crystal	space group	theory	result
Gd₂C	R3̄m, No. 166	r2SCAN+rVV10	density 7.82 g/cm³; energy above competing phases -106 meV/atom; cohesive energy 5.78 eV/atom; states at Fermi level 0.37 per eV per atom
SrCaMg₂Si₂	P2₁/m, No. 11	r²SCAN	density 2.68 g/cm³; energy above competing phases 13 meV/atom; cohesive energy 3.25 eV/atom
NiTa₂O₆	Immm, No. 71	GGA-PBE	density 7.82 g/cm³; energy above competing phases 100 meV/atom; cohesive energy 6.71 eV/atom
CdFe₂F₆	C2/m, No. 12	GGA-PBE	density 4.66 g/cm³; energy above competing phases 21 meV/atom; cohesive energy 3.95 eV/atom